Simulation summary

crystal  symmetry  functional  remark  result  experiment
tetragonal Ga<sub>2</sub>GeS  No. 122  DFT (r2SCAN)  -  electronic contribution to the dielectric constant 11.02  -
Y3GaO6  Cmc21  r²SCAN0  -  electronic contribution to the dielectric constant 3.50; wavenumber of the lowest optical phonon at the Γ point 97 cm^-1; maximum phonon frequency ω<sub>max</sub> at Γ (with NAC) 721 cm^-1  -
CaHoV2O6  P21  HSE06, on the structure from r²SCAN+U  -  electronic contribution to the dielectric constant 5.46  -
Bi2Pt2O7  Fd-3m  r²SCANh  -  electronic contribution to the dielectric constant 7.64; wavenumber of the lowest optical phonon at the Γ point -25 cm^-1; maximum phonon frequency ω<sub>max</sub> at Γ (with NAC) 682 cm^-1  -
dolomite-type SrSn(BO<sub>3</sub>)<sub>2</sub>  No. 148  DFT (r2SCAN)  -  electronic contribution to the dielectric constant 3.01; wavenumber of the lowest optical phonon at the Γ point 120 cm^-1; maximum phonon frequency ω<sub>max</sub> at Γ (with NAC) 1392 cm^-1  -
monoclinic Ca<sub>2</sub>Ni(OH)<sub>6</sub>  No. 14  HSE06, on the structure from r²SCAN+U  -  electronic contribution to the dielectric constant 2.92  -
Mn2InW3Se8  Cm  PBEsol+U, on the structure from r²SCAN+U  relaxed again into space group C2/m, with a volume 10% larger than its try's  electronic contribution to the dielectric constant 7.74  -
monoclinic sodium hexafluorozirconate(IV) (Na<sub>2</sub>ZrF<sub>6</sub>)  No. 14  PBE0  -  electronic contribution to the dielectric constant 1.99; wavenumber of the lowest optical phonon at the Γ point 33 cm^-1; maximum phonon frequency ω<sub>max</sub> at Γ (with NAC) 609 cm^-1  -
Ba3In2O6  I4/mmm  r²SCANh  -  electronic contribution to the dielectric constant 3.99; wavenumber of the lowest optical phonon at the Γ point 61 cm^-1; maximum phonon frequency ω<sub>max</sub> at Γ (with NAC) 630 cm^-1  -
rhombohedral TiNb<sub>3</sub>O<sub>6</sub>  No. 148  hybrid DFT (HSE06)  -  electronic contribution to the dielectric constant 7.33; wavenumber of the lowest optical phonon at the Γ point 146 cm^-1; maximum phonon frequency ω<sub>max</sub> at Γ (with NAC) 792 cm^-1  -
monoclinic CdAl<sub>4</sub>O<sub>7</sub>  No. 15  r²SCAN0  -  electronic contribution to the dielectric constant 2.68; wavenumber of the lowest optical phonon at the Γ point 96 cm^-1; maximum phonon frequency ω<sub>max</sub> at Γ (with NAC) 1017 cm^-1  -
orthorhombic Mg<sub>4</sub>TeSe<sub>2</sub>S  No. 31  r²SCANh  -  electronic contribution to the dielectric constant 4.25; wavenumber of the lowest optical phonon at the Γ point 54 cm^-1; maximum phonon frequency ω<sub>max</sub> at Γ (with NAC) 373 cm^-1  -
β′-MoO3  P21/c  r²SCAN+U  -  electronic contribution to the dielectric constant 5.43; minimum optical vibrational frequency 46 cm^-1; maximum phonon frequency ω<sub>max</sub> at Γ (with NAC) 1029 cm^-1; width of the negative-permittivity region between 770 and 1250 cm⁻¹ 101.9 cm^-1  MoO3 (Pnma): electronic permittivity = 5.7
MgBe2As2  P-3m1  r²SCANh  -  electronic contribution to the dielectric constant 9.09; wavenumber of the lowest optical phonon at the Γ point 105 cm^-1; maximum phonon frequency ω<sub>max</sub> at Γ (with NAC) 509 cm^-1  -
tetragonal BST 50/50 (BaSrTi<sub>2</sub>O<sub>6</sub>)  No. 123  r²SCANh  -  electronic contribution to the dielectric constant 5.42; wavenumber of the lowest optical phonon at the Γ point -168 cm^-1; maximum phonon frequency ω<sub>max</sub> at Γ (with NAC) 794 cm^-1  Ba0.5Sr0.5TiO3 (alloy, Pm-3m): electronic permittivity = 5.48 (298 K, square of refractive index, film deposited at 50% OMR, refractive index squared)
rhombohedral strontium orthoborate (Sr<sub>3</sub>(BO<sub>3</sub>)<sub>2</sub>)  No. 167  DFT (r2SCAN)  -  electronic contribution to the dielectric constant 2.94; wavenumber of the lowest optical phonon at the Γ point 48 cm^-1; maximum phonon frequency ω<sub>max</sub> at Γ (with NAC) 1329 cm^-1; average frequency of the IR-active modes 158 cm^-1; minimum principal static dielectric constant ε<sub>s</sub>,min 8.33  -